isolated W adatom at the A-type step (square microfacet) of Re(0001) by DFT (PBEsol) (remark: the same calculation in r2SCAN+rVV10 missed its lab check on barriers) -> hopping barrier on the upper terrace 0.515 eV, hopping barrier along the step's foot 0.889 eV, barrier for descending the step by a hop, from its upper edge 1.464 eV, Ehrlich-Schwoebel barrier by a hop (descent saddle less terrace saddle) 1.052 eV, barrier for descending the step by exchange, from its upper edge 0.682 eV, Ehrlich-Schwoebel barrier by exchange (descent saddle less terrace saddle) 0.270 eV